DFT results

wurtzite AlN alloyed with Gd at 33.3% of the cation sites ((0001) film, biaxial strain ε = -3%, one Al$_{32}$Gd$_{16}$N$_{48}$ quasirandom cell, no domain walls) was studied in DFT (r2SCAN) (remark: the same calculation in r2SCAN+rVV10 missed its lab check), where its piezoelectric charge constant d$_{33}$,f of a clamped film, perpendicular to the film plane equals 3.37 pm/V.
wurtzite AlN alloyed with Y at 8.33% of the cation sites ((0001) film, biaxial strain ε = +1%, one Al$_{44}$Y$_{4}$N$_{48}$ quasirandom cell, no domain walls) was studied in DFT (PBEsol) (remark: the same calculation in r2SCAN+rVV10 missed its lab check), where its piezoelectric charge constant d$_{33}$,f of a clamped film, perpendicular to the film plane equals 7.24 pm/V.
wurtzite AlN alloyed with Lu at 33.3% of the cation sites ((0001) film, biaxial strain ε = -1%, one Al$_{32}$Lu$_{16}$N$_{48}$ quasirandom cell, no domain walls) was studied in DFT (LDA) (remark: the same calculation in r2SCAN+rVV10 missed its lab check), where its piezoelectric charge constant d$_{33}$,f of a clamped film, perpendicular to the film plane equals 8.52 pm/V.
Within DFT (r2SCAN), wurtzite-structure AlN containing 16.7 at.% zinc and 16.7 at.% titanium relative to total cations ((0001) film, biaxial strain ε = +2%, one Al$_{32}$Zn$_{8}$Ti$_{8}$N$_{48}$ quasirandom cell, no domain walls) (remark: the same calculation in r2SCAN+rVV10 missed its lab check) is found to have a piezoelectric charge constant d$_{33}$,f of a clamped film, perpendicular to the film plane of 8.80 pm/V.
Within DFT (PBEsol), wurtzite-structure AlN containing 16.7 at.% magnesium and 16.7 at.% silicon relative to total cations ((0001) film, biaxial strain ε = -3%, one Al$_{32}$Mg$_{8}$Si$_{8}$N$_{48}$ quasirandom cell, no domain walls) (remark: the same calculation in r2SCAN+rVV10 missed its lab check) is found to have a piezoelectric charge constant d$_{33}$,f of a clamped film, perpendicular to the film plane of 2.46 pm/V.
polar Pca2₁ Hf$_{0.5}$Zr$_{0.5}$O$_{2}$ containing Sc on 18.8% of cation sites together with compensating O-site vacancies on 4.69% of O sites (fully relaxed, one Hf$_{13}$Zr$_{13}$Sc$_{6}$O$_{61}$ special quasirandom structure (SQS), single-domain, x_1 along the long axis and x_3 along P, with P referenced to fluorite) was studied in DFT (r2SCAN) (remark: not checked against measurements; the polar phase is strongly distorted; a more distorted form of the stress-free polar phase is lower; functionals disagree widely), where its d33,f (clamped film, along c) equals 1.92 pm/V.
polar orthorhombic (Pca21) ZrO2 with Ce on 6.25% of the cation sites ((001) film at -2% biaxial strain, one quasi-random Zr30Ce2O64 cell, single domain, axis 1 the long one and 3 along the polarization as counted from fluorite) was studied in DFT (r2SCAN) (remark: not checked against measurements), where its piezoelectric charge constant d$_{33}$,f of a clamped film, perpendicular to the film plane equals -2.15 pm/V.
Within r²SCAN+rVV10, polar Pca2₁ ZrO$_{2}$ containing Ba on 6.25% of cation sites together with compensating O-site vacancies on 3.12% of O sites ((111) film, +2% biaxial strain, Zr$_{30}$Ba$_{2}$O$_{62}$ SQS cell, single domain, axis 1 = long axis, axis 3 ∥ P (fluorite reference)) (remark: not checked against measurements; the polar phase is strongly distorted) is found to have a piezoelectric charge constant d$_{33}$,f of a clamped film, perpendicular to the film plane of 4.06 pm/V.
Within DFT (LDA), polar o-Hf$_{0.5}$Zr$_{0.5}$O$_{2}$ co-doped on the cation sublattice with Ga (12.5%) and Ta (12.5%) (fully relaxed, one Hf$_{12}$Zr$_{12}$Ga$_{4}$Ta$_{4}$O$_{64}$ special quasirandom structure (SQS), single-domain, x_1 along the long axis and x_3 along P, with P referenced to fluorite) (remark: not checked against measurements; functionals disagree widely) is found to have a d33,f (clamped film, along c) of -4.89 pm/V.
polar Pca2₁ ZrO$_{2}$ containing Er on 6.25% of cation sites together with compensating O-site vacancies on 1.56% of O sites ((001) film, -2% biaxial strain, Zr$_{30}$Er$_{2}$O$_{63}$ SQS cell, single domain, axis 1 = long axis, axis 3 ∥ P (fluorite reference)) was studied in DFT (r2SCAN) (remark: not checked against measurements; functionals disagree widely), where its piezoelectric charge constant d$_{33}$,f of a clamped film, perpendicular to the film plane equals -1.62 pm/V.
Within DFT (PBEsol), wurtzite AlN alloyed with Sc at 25% of the cation sites ((0001) film, biaxial strain ε = -1%, one Al$_{36}$Sc$_{12}$N$_{48}$ quasirandom cell, no domain walls) (remark: not checked against measurements) is found to have a piezoelectric charge constant d$_{33}$,f of a clamped film, perpendicular to the film plane of 8.10 pm/V.
Within DFT (PBEsol), wurtzite-structure AlN containing 8.33 at.% calcium and 8.33 at.% titanium relative to total cations ((0001) film, biaxial strain ε = -2%, one Al$_{40}$Ca$_{4}$Ti$_{4}$N$_{48}$ quasirandom cell, no domain walls) (remark: the same calculation in r2SCAN+rVV10 missed its lab check) is found to have a piezoelectric charge constant d$_{33}$,f of a clamped film, perpendicular to the film plane of 4.14 pm/V.